Calculated properties

formula, space group, system, functional, remark, substitutional energy [eV]
Al₄Ca, "I4/mmm, #139", "Cd substituting for Ca, substitution level 1/9", AM05, doubtful: it includes the strain energy of another functional's geometry, 2.0
AsCaClZn, -, "Se substituting for Cl in a sheet, substitution level 1/8", PET-OMat-S (machine-learned potential), -, 2.2
ordered Sn₀.₃Ge₀.₁Si₀.₆, "Cm, #8", "Pb substituting for Sn (site 1 of 3), substitution level 1/9", r²SCAN, -, 0.5
Cu₂GeK₂S₄, "P2/c, #13", "Si substituting for Ge, substitution level 1/4", HSE06, doubtful: it includes the strain energy of another functional's geometry, -1.1
CIn₂Ni₆, "P4/mmm, #123", "N substituting for C, substitution level 1/4", PBEsol, -, -0.2
A15 Nb3Si, Pm-3n, "Pt substituting for Nb, 1 in 24", r²SCAN+rVV10, -, -1.3
A15 CoV₃, -, "As substituting for vanadium, substitution level 1/24", PET-OMat-S (machine-learned potential), -, -0.2
In2Al2P3As, Fmm2, "Sn substituting for As, 1 in 4", r²SCAN+rVV10, doubtful: it includes the strain energy of another functional's geometry, 2.4
enargite-type copper thiophosphate, -, "Sb substituting for S (site 1 of 3), substitution level 1/16", r²SCAN, -, 2.2
epsilon-FeSi-type nickel monosilicide, -, "Mn substituting for Si, substitution level 1/16", MACE-MPA-0 (machine-learned potential), -, -0.1
ordered InP₀.₃₇₅As₀.₂₅Sb₀.₃₇₅, "Cm, #8", "Si substituting for P (site 1 of 3), substitution level 1/9", PBEsol, doubtful, 0.9
AsCuPd₅, "P4/mmm, #123", "Ge substituting for As, substitution level 1/4", BEEF-vdW, doubtful: it includes the strain energy of another functional's geometry, -0.1